Simulation summary

| Compound | Case | Method | Remark | Result |
|---|---|---|---|---|
| an interstitial O2 molecule in amorphous In-Ga oxide (In:Ga = 2:1) | mean over sites beside voids, Fermi level at the conduction band minimum, against O2 gas | r2SCAN | a learned potential made the glass; not checked against measurements, and a related check on crystals missed; without dispersion | E^f (q = 0) 1.15 eV; E^f (q = -1) 0.53 eV; E^f (q = -2) 0.23 eV |
| SiH adsorbed on Co(0001) | - | r2SCAN+rVV10//rev-vdW-DF2 | the same calculation in rev-vdW-DF2 missed its lab check | formation energy relative to SiH₄(g) and H₂(g) -0.73 eV |
| SiH2I adsorbed on Ru/Si-terminated CsCl-type RuSi(110) precovered with 6.2 CO per nm² | simulation cell of 0.97 nm² in the surface plane | RPBE//rev-vdW-DF2 | the same calculation in rev-vdW-DF2 missed its lab check on clean surfaces | formation energy w.r.t. SiH₄(g) + HI(g) + H₂(g) -0.72 eV; change in adsorption energy relative to the clean surface (positive = weaker binding) 0.70 eV |
| an O vacancy near the interface of orthorhombic Hf0.5Zr0.5O2(100) on amorphous SiO2 | 4.5 Å into the orthorhombic Hf0.5Zr0.5O2 from interface 1, at a site bonded to 2 Hf + 1 Zr, Fermi level at the VBM of orthorhombic Hf0.5Zr0.5O2, against O2 molecules | HSE06 | one site in one model; not checked against measurements | defect formation energy E_f for q = +2 -1.74 eV; defect formation energy E_f for q = +1 2.26 eV; defect formation energy E_f for q = 0 6.45 eV |
| SiH3SiH2 adsorbed on Ni-terminated δ-Ni2Si(100) (axes b < a < c) | - | rev-vdW-DF2 | this method missed its lab check; a bond is so stretched that an adsorbate may be little more than its pieces | formation energy relative to SiH₄(g) and H₂(g) -2.75 eV |
| F_i in amorphous In₂O₃ | site-averaged, Fermi level at the conduction band minimum (n-type limit), ½F₂ reference | HISS | a learned potential made the glass; not checked against measurements | E^f (q = -1) -3.45 eV |
| SiBr adsorbed on Mo(321) | - | RPBE//rev-vdW-DF2 | the same calculation in rev-vdW-DF2 missed its lab check | formation energy w.r.t. SiH₄(g) + HBr(g) + H₂(g) -1.78 eV |
| WO((CH₃)₃CN) surface species on W(110) | - | r2SCAN+rVV10//rev-vdW-DF2 | the same calculation in rev-vdW-DF2 missed its lab check | formation energy (reference states: W(s), CH₄(g), NH₃(g), H₂O(g), H₂(g)) 0.75 eV |
| AlH₂ adsorbed on NiAl(110) exposing both Al and Ni atoms | - | r2SCAN+rVV10//rev-vdW-DF2 | the same calculation in rev-vdW-DF2 missed its lab check | formation energy relative to Al(s) and H₂(g) -0.82 eV |
| Ir(CH₂CHCH₂)(CO)₂/Ir(211) | - | r2SCAN+rVV10//rev-vdW-DF2 | the same calculation in rev-vdW-DF2 missed its lab check | formation energy referenced to solid Ir and gas-phase CH₄, H₂O and H₂ 3.32 eV |
| CH2CN adsorbed on Ni(111) | - | rev-vdW-DF2 | this method missed its lab check | formation energy w.r.t. CH₄(g) + NH₃(g) + H₂(g) 2.72 eV |
| cyclo[CH(SiI2)CHCHCHCH] adsorbed on Si-terminated C54-TiSi2(111) | - | optB88-vdW//rev-vdW-DF2 | the same calculation in rev-vdW-DF2 missed its lab check | formation energy ΔE_f with respect to gaseous HI, SiH₄, CH₄ and H₂ 3.03 eV |
| Ir(CH₃C(O)CHC(CH₂)O)(CO)₂ surface species on the Al/Ir-terminated (110) facet of IrAl | - | rev-vdW-DF2 | this method missed its lab check | formation energy referenced to solid Ir and gas-phase CH₄, H₂O and H₂ 7.09 eV |
| Ru(acac)2 adsorbed on Al-terminated RuAl(100) | acac: acetylacetonate | RPBE//rev-vdW-DF2 | the same calculation in rev-vdW-DF2 missed its lab check | formation energy referenced to solid Ru and gas-phase CH₄, H₂O and H₂ 10.35 eV |
| substitutional F on the O site in amorphous In-Zn-O (In:Zn = 1:1) | host O site with Zn/In/Zn/In neighbours originally at 1.95/2.07/2.08/2.14 Å, E_F at CB minimum, w.r.t. ½F₂ and ½O₂ | DD-PBE0 | a learned potential made the glass; not checked against measurements; one site in one model | E^f (q = +1) -0.85 eV |
| interstitial H near the interface of Si₃N₄ on the polar faces of Al₀.₂₅Ga₀.₇₅N | 5.4 Å into the amorphous Si3N4 from interface 2, the N face, (000-1), of Al0.25Ga0.75N against Si3N4, bonded to 1 N at charge +1, bonded to 1 Si at charge -1, Fermi level at the VBM of Al0.25Ga0.75N, against H2 molecules | r2SCAN | one site in one model; not converged with the cell's size; not checked against measurements | defect formation energy E_f for q = -1 2.80 eV |
| surface vacancy in fcc Rh(100) | in a larger supercell of 175 lattice sites, no surface reconstruction | r2SCAN | not checked against measurements; may include the magnetism of the slab's underside; uses lower magnetic states in which it wasn't relaxed | formation energy E_f, bulk reference 0.68 eV |
| O_i in amorphous InGaZnO₄ | site forming a peroxide O–O dimer in charge state 0, first O bound to Ga (1.95, 2.16 Å), second to Zn (1.99 Å) and Ga (2.03 Å), Fermi energy at the conduction band edge, with respect to ½O₂ | r2SCAN | a learned potential made the glass; not checked against measurements, and a related check on crystals missed; a single hole may be bound too weakly; one site in one model; includes a lasting rearrangement of the glass | E^f (q = -1) 0.40 eV |
| absorbed moisture (a single H2O, molecular or as two -OH groups) in amorphous indium-gallium-zinc oxide with a metal atom ratio of 1:4:1 | at a site beside a void where it rests at charge 0 as two hydroxyls, with O bonded to In at 2.10 Å, In at 2.20 Å, and O bonded to Zn at 1.97 Å, In at 2.16 Å, Fermi level at the conduction band minimum, against water vapour | DD-PBE0 | a learned potential made the glass; not checked against measurements, and a related check on crystals missed; without dispersion; one site in one model | E^f (q = 0) -1.01 eV |
| EtCp adsorbed on Al/Co-terminated CoAl(110) | - | RPBE//rev-vdW-DF2 | the same calculation in rev-vdW-DF2 missed its lab check | formation energy relative to CH₄(g) and H₂(g) 7.88 eV |
| CH2C(O)CHCHC(CC)CC adsorbed on Ru(10-11) | - | rev-vdW-DF2 | this method missed its lab check | formation energy w.r.t. CH₄(g) + H₂O(g) + H₂(g) 8.96 eV |
| AlClI3 adsorbed on Al/Sc-terminated Al3Sc(111) | - | RPBE//rev-vdW-DF2 | the same calculation in rev-vdW-DF2 missed its lab check; some starts fell apart, so it may be short-lived | formation energy referenced to solid Al and gas-phase HCl, HI and H₂ -4.71 eV |
| O vacancy near the interface of monoclinic HfO₂(001) on amorphous SiO₂ | 2.5 Å into the monoclinic HfO2 from interface 1, at a site bonded to 4 Hf, Fermi level at the VBM of monoclinic HfO2, against O2 molecules | HISS | one site in one model; not checked against measurements | defect formation energy E_f for q = +2 -1.56 eV; defect formation energy E_f for q = +1 2.62 eV; defect formation energy E_f for q = 0 6.70 eV; defect formation energy E_f for q = -1 12.53 eV; defect formation energy E_f for q = -2 18.82 eV |
| interstitial F in a non-crystalline In-Ga-Zn mixed oxide (In:Ga:Zn = 2:1:1 by moles of metal) | fluoride site in the -1 state, F bound to 3 In (2.26, 2.44, 2.47 Å), E_F at the CB edge, vs. ½F₂ | HSE06 | a learned potential made the glass; not checked against measurements; one site in one model | E^f (q = -1) -2.84 eV |